{"formula": "WMo3Te4S4", "sg": "P-6m2", "case": "at 600 K", "xc": "r2SCAN+rVV10", "size of cubic forces relative to harmonic forces in per cent for classical thermal motion": 19, "four-phonon percentage of the total scattering rate of heat-carrying phonons": 8, "percent of lattice heat conduction due to interband phonon tunneling": 0.00}
{"formula": "monoclinic ZnGa2Se2S2", "sg": "C2, #5", "case": "T/K = 600", "xc": "DFT-r2SCAN", "size of cubic forces relative to harmonic forces in per cent for classical thermal motion": 25, "four-phonon percentage of the total scattering rate of heat-carrying phonons": 13, "percent of lattice heat conduction due to interband phonon tunneling": 3}
{"formula": "monoclinic lanthanum borate", "case": "T/K = 300", "xc": "DFT-r2SCAN", "size of cubic forces relative to harmonic forces in per cent for classical thermal motion": 14, "four-phonon percentage of the total scattering rate of heat-carrying phonons": 19, "percent of lattice heat conduction due to interband phonon tunneling": 15}
{"formula": "hexagonal Zr2N2Se", "sg": "P63/mmc, #194", "case": "T/K = 300", "xc": "DFT-r2SCAN", "size of cubic forces relative to harmonic forces in per cent for classical thermal motion": 13, "four-phonon percentage of the total scattering rate of heat-carrying phonons": 5, "percent of lattice heat conduction due to interband phonon tunneling": 1}